We ran HSE06 on r2SCAN geometries on an O atom (bonded to 4 Zn; 2.58 Å from the defect) at an O vacancy holding two H (charge 0; as two H on metals; the missing O was bonded to 2 In and 1 Zn; nearest metals In at 2.1 Å, In at 2.5 Å, Zn at 2.5 Å, Zn at 2.6 Å and Zn at 3.7 Å) in a-InGaZnO₄ (low density, 4.75 g/cc) (remark: such values missed their lab check; a learned potential made the glass) and found that its ¹⁷O quadrupole coupling C_Q (eQV_zz/h) is 1.96 MHz.